Within HISS + transition-state theory with a kT/h prefactor, a trivalent silicon defect bonded to three Si atoms near the interface of HfO2/SiO2 on Si(001) (0.6 Å into the Si from interface 4, the lower (001) face of Si against SiO2, total charge 0, reaction: Si-H + H2O → Si-OH + H2) (remark: one path at one site in one model; an end point may not be fully relaxed; more than one step, with one saddle converged; the products have a lower arrangement; not checked against measurements) is found to have a log10 of the ZPE-corrected reverse rate constant in s⁻¹ at 125 °C of -11.1 and a log10 of the ZPE-corrected reverse rate constant in s⁻¹ at 400 °C of -1.1. A Si dangling bond (backed by three Si, a model of the Pb1 centre) near the interface of SiO2/Si(001) (model 3) (1.0 Å into the Si from interface 1, total charge +1, reaction: Si-H → bare Si + H in a nearby bond) was studied in r2SCAN + transition-state theory with a kT/h prefactor (remark: one path at one site in one model; the same calculation in HSE06 missed its lab check), where its log10 of the ZPE-corrected reverse rate constant in s⁻¹ at 125 °C equals 7.2 and its log10 of the ZPE-corrected reverse rate constant in s⁻¹ at 400 °C equals 9.8. Within r2SCAN+rVV10 + transition-state theory with a kT/h prefactor, a regular Si-Si bond near the interface of Si4O5N2 on Si(001) (0.1 Å into the amorphous Si4O5N2 from interface 2, total charge 0, reaction: Si-Si + HF → Si-F + H-Si) (remark: one path at one site in one model; not checked against measurements) is found to have a log10 of the ZPE-corrected reverse rate constant in s⁻¹ at 125 °C of 1.2 and a log10 of the ZPE-corrected reverse rate constant in s⁻¹ at 400 °C of 6.2. a Si dangling bond with mixed back-bonding (two C, one N) near nitrided-SiO2-covered 4H-SiC(11-20) (0.6 Å into the 4H-SiC from interface 1, total charge 0, reaction: Si-H + HF → Si-F + H2) was studied in r2SCAN+rVV10 + transition-state theory with a kT/h prefactor (remark: one path at one site in one model; the products have a lower arrangement; not checked against measurements), where its log10 of the ZPE-corrected reverse rate constant in s⁻¹ at 125 °C equals -9.5 and its log10 of the ZPE-corrected reverse rate constant in s⁻¹ at 400 °C equals -0.1.